Calculated properties

TaI2* → TaI* + I* on C-precovered, Al-terminated Al3Ta(110) (9.3 C/nm²), 1.4 nm² of surface per periodic cell; harmonic transition-state theory on optB88-vdW//rev-vdW-DF2 (remark: the same calculation in rev-vdW-DF2 missed its lab check on clean surfaces' barriers; the surface itself rearranges; the layer rearranges into a lower form than its reference; the layer has a lower arrangement that the search missed; counts from the reactant's rearranged layer; the top may be too high, as its layer is in a higher form than the reactant's; the search may have missed a lower arrangement of the layer; may include a further rebuilding of the surface); log10 of the backward rate constant in s⁻¹ (300 °C, per site at unit coverages): 2.5
amorphous indium zinc oxide with an atomic In:Zn ratio of 1:3, O atom (bonded to 1 In and 3 Zn; 3.35 Å from the defect) at interstitial H (charge +1; as a hydroxyl; nearest metals Zn at 2.4 Å, In at 2.5 Å, Zn at 2.5 Å, In at 2.6 Å and Zn at 3.0 Å); LAK on r2SCAN geometries (remark: such values missed their lab check; a learned potential made the glass); quadrupole coupling C_Q of ¹⁷O: 0.97 MHz
O vacancy near the interface of a Hf0.5Zr0.5O2 and SiO2 bilayer on Si(001), Hf0.5Zr0.5O2 outermost, 4.6 Å into the amorphous Hf0.5Zr0.5O2 from interface 2, the first interface of SiO2 with Hf0.5Zr0.5O2, at a site bonded to 2 Hf + 1 Zr; DFT (r2SCAN) (remark: one site in one model; one charge is only metastable; the glass itself may hold the carrier; a nearby site is lower; a lower state of another sort isn't counted; not converged with the cell's size; the same calculation in HSE06 missed its lab check); transition level above valence band of Si (+1/0): 0.97 eV
Ru(CO)4 adsorbed on Al-terminated RuAl(100) precovered with 14.9 Al per nm², 1.07 nm² cell; rev-vdW-DF2 (remark: the layer is metastable); shortest bond from adsorbate Ru to surface Al: 2.60 Å; shortest bond from adsorbate C to surface Al: 1.99 Å; shortest bond from adsorbate O to surface Al: 1.84 Å; longest Ru-C bond length within the adsorbate: 2.50 Å; longest C-O bond length within the adsorbate: 1.50 Å
alpha-gallium(III) nitride, Fe_Ga-Ge_Ga complex, charge 0, spin 2, about C1 symmetry, nucleus: Ga with 4 N at 1.90 to 2.00 Å, 3.17 Å from the atom with the most spin; hybrid DFT (HSE06) (remark: the sign means little, as η is near 1); quadrupole coupling eQVzz/h of ⁶⁹Ga: 17.9 MHz; field-gradient asymmetry η: 0.90
single magnesium adatom at an A-type step, with its square microfacet, on Pd(111); transition-state theory on r2SCAN+rVV10 with PBEsol's prefactor (remark: this method missed its lab check on barriers; the slab's magnetism may be an artefact); rate per path of hopping on the terrace (25 °C): 1.4e+11 s⁻¹
a shorted capacitor of polar (Pca21) Hf0.5Zr0.5O2 (001) between O-ended IrO2(100) electrodes, 8 cation planes thick, ordered alloy, rutile IrO2 strained to fit the film, abrupt single-domain model, polarization counted from cubic fluorite, with 1/2 N added for each outermost cation at its top interface, polarized away from the top interface; r2SCAN+rVV10 (remark: not checked against measurements; an electrode reconstructed; the reference film became distorted at an interface; includes any change in the interface's reconstruction); energy change from the stoichiometric interface (relative to N2 at 0 K, uncorrected): 2.00 eV per N added
diffusive transport of zinc along the Cu(111)/TiN(111) coincidence interface (TiN terminated by N), commensurate 4:3 interface supercell, rotated 30°, TiN strained -2.4%/-2.4%; DFT (PBEsol) (remark: the same calculation in r2SCAN missed its lab check; an idealized interface); activation energy including any defect formation (along [-101]): 0.98 eV; activation energy including any defect formation (along [1-21]): 0.98 eV; activation energy in the easiest direction minus the bulk's: -1.03 eV; activation energy in the easiest direction minus the bulk's, plus the segregation energy: -1.05 eV
La2Hf2O7 glass, one H2O molecule, at rest in the lowest-energy site of one cell, centered 2.28 Å from the nearest atom of the pristine glass, shortest contact H–O 1.76 Å; r2SCAN+rVV10 (remark: a learned potential made the glass; bonds of the glass change; for the intact gas, which may also react with the glass; the energy may include a settling of the glass; a lower site may be missing); harmonic wavenumber of the guest with the glass held still (7th highest mode): 300 cm-1; harmonic wavenumber of the guest with the glass held still (8th highest mode): 270 cm-1; harmonic wavenumber of the guest with the glass held still (9th highest mode): 240 cm-1
polar Pca2₁ phase of HfO2 with 3.12 cat.% Be and compensating vacancies on 1.56% of O sites, uniform cation-plane-crossing switching path through Pbcm (oxygen crosses), (001) film, ε_biax = -2%, one quasirandom Hf31BeO63 cell; DFT (PBEsol) (remark: the same calculation in r2SCAN+rVV10 missed its lab check; real films switch at far lower fields); intrinsic coercive field from the path's steepest slope (forward): 21.0 MV/cm; intrinsic coercive field from the path's steepest slope (backward): 19.3 MV/cm
adsorbate-free W(100), one impact of a neutral 25 eV He atom, normal incidence, impact line 1.63 Å from a top W atom and 1.06 Å from another W atom 1.5 Å below the top, slab at 0 K, at peak force on the projectile; DFT (r2SCAN) (remark: not checked against measurements; one trajectory, not a mean); potential energy (relative to the slab at rest and the projectile far away): 22.36 eV
Si(110), with one H on each top Si atom, F atom (bonded to Si of the surface; accepting an H bond from N) of reacted NF3 (split into F2HN (with H from the slab, with no bond to the surface) and F (on Si)), coverage 0.80 per nm²; r2SCAN ΔSCF on r2SCAN+rVV10 geometries (remark: not checked against measurements; other products may be lower); core-level F 1s binding-energy shift (relative to F bonded to N in gaseous NF3): -4.35 eV; initial-state part of the F 1s shift (relative to F bonded to N in gaseous NF3): -2.12 eV; final-state (screening) part of the F 1s shift (relative to F bonded to N in gaseous NF3): -2.23 eV
Ga2O3 in the amorphous phase, H atom (neighbours Ga at 1.54 Å (which has 3 O), Ga at 1.93 Å (4 O); nearest O at 2.38 and 2.50 Å) at an O vacancy with one H 2.9 Å away (charge 0; as H on metal; the missing O was bonded to 3 Ga; the metals nearest to the vacant site are Ga at 1.4 Å, Ga at 1.8 Å, Ga at 2.6 Å, Ga at 3.4 Å and Ga at 3.5 Å); HSE06 on r2SCAN geometries (remark: not checked against measurements; a learned potential made the glass; this form is never the stable one in HSE06); isotropic ¹H hyperfine coupling: 2.6 MHz; principal ¹H hyperfine value (smallest in size): 0.9 MHz; principal ¹H hyperfine value (middle in size): 1.3 MHz; principal ¹H hyperfine value (largest in size): 5.6 MHz
reaction Ir(hfac)(CO)2* → Ir(CO)2* + hfac* on Ir(211) precovered with 7.7 CO per nm², 1.82 nm² cell, hfac: hexafluoroacetylacetonate; harmonic transition-state theory on r2SCAN+rVV10//rev-vdW-DF2 (remark: the same calculation in rev-vdW-DF2 missed its lab check on clean surfaces' barriers; it may split as it lands; only an estimate, as no saddle converged; may be too fast, as any rise to the separated fragments isn't counted); log10 of the forward rate constant in s⁻¹ (200 °C): 9.2; log10 of the forward rate constant in s⁻¹ (300 °C): 10.0; log10 of the forward rate constant in s⁻¹ (400 °C): 10.5
surface reaction HCOOH* → HCO* + OH* on Mo(321) precovered with 2.4 (Cp)/nm², 1.67 nm² of surface per periodic cell; rev-vdW-DF2 (remark: this method missed its lab check on clean surfaces' barriers; the layer has a lower arrangement that the search missed; any barrier to entering the layer is left out); energy of the transition state relative to the gas-phase reactant: -1.50 eV
N substituting for O near the a-Al2O3/a-In3GaZn2O8 interface, 0.2 Å from interface 1 in a-Al2O3, coordinated by 3 Al; hybrid DFT (HSE06) (remark: one site in one model; this method missed its lab check); effective correlation energy U (charge 0): -0.28 eV
InGaZnO4 glass, reaction Ga-O + H2O → Ga-OH + H-O of one molecule with one Ga-O bond, representative 1.87 Å Ga–O bond, attacked Ga with 5 O neighbours, leaving O with 1 Ga, 2 Zn, 1 In at 103°, 106°, 131° to the bond; rev-vdW-DF2 on r2SCAN+rVV10 geometries (remark: barely checked against measurements; a learned potential made the glass; other bonds change too; probably about 0.2 eV too low, to judge by coupled cluster on molecules; the search is unsure in glasses with a metal; includes the molecule's move from another atom, where it may react more easily; the attacked bond doesn't fully break); activation barrier (from the molecule's lowest state beside the bond): 1.25 eV
InAl3As4 [P-43m], Zn on Al's site, an ordered alloy; r2SCAN with HSE06 band edges (remark: this method missed its lab check); highest stable charge: 0.00 e; lowest stable charge: -1 e
monoclinic ZrO2 [P21/c], Pd on Zr's site, net spin 1 μB at charge -3 and 0 μB at charge -4; DFT (r2SCAN) (remark: it has rearranged away from the named sites; a lower electronic state was found; one vibration describes it poorly; such barriers missed their lab check, and real ones can be far lower); classical capture barrier from the configuration-coordinate curves (electron capture at charge -3): 0.74 eV; Marcus capture barrier (electron capture at charge -3): 0.20 eV
TiTaN2 [I41/amd], O trapped at a vacancy of Ti, O next to 1 Ti and 2 Ta and 3 N; RPBE on rescaled r2SCAN geometries (remark: not checked against measurements; the real crystal is probably full of vacancies, unlike this ideal one); binding energy of interstitial O to the vacancy (positive if they attract, without zero-point energy): 0.88 eV; binding energy of interstitial O to the vacancy (positive if they attract, with zero-point energy from r2SCAN): 0.89 eV
short-circuited TiN(111)/HfO2(001)/TiN(111) capacitor with a polar Pca2_1 film and Ti-terminated electrodes, 8 cation planes thick, rock-salt TiN strained to fit the film, abrupt single-domain model, polarization counted from cubic fluorite, with 1 O added for each outermost cation at its top interface, polarized toward the top interface; RPBE on r2SCAN+rVV10 geometries (remark: the same calculation in HSE06 missed its lab check); electron barrier (interface that the polarization points away from): 1.02 eV; electron barrier (interface that the polarization points toward): 0.81 eV; hole barrier (interface that the polarization points away from): 3.54 eV; hole barrier (interface that the polarization points toward): 3.75 eV
c-boron phosphide, point defect Ni_B, defect charge of +1; DFT (r2SCAN) (remark: rough, as its electronic state depends on the k-points); on-site force constant of Ni (softest direction): 14.8 eV/Å²; on-site force constant of Ni (intermediate direction): 15.1 eV/Å²; on-site force constant of Ni (stiffest direction): 26.4 eV/Å²
reaction cyclo[CH2CH2CH2CHCHCH]* → chd* + H* on Mo/Si-terminated tetragonal MoSi2(110), chd: 1,3-cyclohexadiene; RPBE//rev-vdW-DF2; activation barrier from the adsorbed reactant: 0.57 eV
Hf segregant at the Al-terminated Cu(111)/α-Al2O3(0001) coincidence interface, A = 0.72 nm² per solute, coincidence lattice of 13:4 surface meshes, azimuthal rotation 13.9°, Al2O3 strained by -4.2% and -4.2%; DFT (PBEsol) (remark: not checked against measurements; an idealized interface, with no sites tried inside the Al2O3; the cell's two interfaces act on each other across the thin layer); segregation energy from a substitutional site in bulk Cu (negative if bound) (most stable site): -2.16 eV
4-atom manganese cluster supported on bare β-Si3N4(0001), lowest-energy isomer identified, without surface reaction; r2SCAN+rVV10 (remark: this method missed its lab check; its magnetic state differs between methods; the surface is metastable, as it has a lower form; the flat form isn't level); binding energy per atom against isolated adatoms (positive if bound): -0.54 eV; binding energy per atom against free atoms (positive if bound): 3.95 eV; energy to split into adsorbed clusters of 2 and 2 atoms: 0.58 eV
α-quartz SiO2 [P3221], Zr on Si's site next to interstitial H, net spin 0 μB at charge +1 and 1 μB at charge 0; DD-r2SCAN (remark: one charge is never the lowest (negative U); such barriers missed their lab check, and real ones can be far lower); Marcus capture barrier (electron capture at charge +1): 0.65 eV
W(110)/a-HfO2/W(110) (+6.2 O/nm²), added Al atom (bonded to 1 O at 1.82 Å and 7 W at 2.65 to 3.05 Å; in the electrode's outer plane) at Al on W's site (in the electrode's outer plane) in a stack; DFT (r2SCAN) (remark: one small model of the interface; the stack has a lower, rebuilt form); Bader charge of Al (ground state): 1.84 e
wurtzite aluminum nitride, B_Al-Si_Al complex, charge -1, C1 symmetry, atom: the defect's Si, with 4 N as neighbours; DFT (r2SCAN); on-site force constant (stiffest axis, with all other atoms held): 40.8 eV/Å²; on-site force constant (middle axis, with all other atoms held): 29.6 eV/Å²; on-site force constant (softest axis, with all other atoms held): 28.4 eV/Å²
substitutional Pd at a site 5.2 Å below the Rh(110) surface; rev-vdW-DF2; height of Pd above the clean surface's top atoms: -5.23 Å; displacement of Pd from the lattice site: 0.00 Å; distance from Pd to the nearest Rh: 2.68 Å; Bader charge of Pd: -0.08 e; largest displacement of a host atom: 0.03 Å
reaction SiH2Cl2* → SiH2Cl* + Cl* on Si-terminated CoSi2(111) precovered with 9.0 Cl per nm², 1.12 nm² of surface per periodic cell; rev-vdW-DF2 (remark: this method missed its lab check on clean surfaces' barriers; the barrier may be too high, as the path starts above the reactants' lowest state; may include a further rebuilding of the surface; the clean surface was searched harder than the layer; it binds differently on the clean surface); energy of the transition state less that on the clean surface, both relative to the gas: 2.62 eV
hydroxylated monoclinic HfO2(001), with 7.6 bridging OH per nm², band of the antisymmetric Hf-O stretch of O bonded to three Hf (mixed with the skeletal bend at Hf bonded to three Cl and three O; the lower in wavenumber of 2 such; one mode per cell) at the reacting site before the step O-H* + O-HfCl3* → (O)2HfCl2* + HCl (earlier: HfCl4 binds at O-H and loses Cl as HCl; one surface proton had also moved), 1.1 nm² cell; r2SCAN+rVV10 (remark: not checked against measurements; less sure, as it couples to atoms that were held); infrared intensity (per cell, field normal to the surface): 22 km/mol
As-vacancy defect near the interface between Al2O3 and In0.5Ga0.5As(110), interface 2 (Al2O3 at the lower (110) face of In0.5Ga0.5As), 9.1 Å into In0.5Ga0.5As, bonded to 2 Ga + 2 In; hybrid DFT (HSE06) (remark: one site in one model; shallow levels aren't counted); stable charge across the gap of In0.5Ga0.5As: 1 e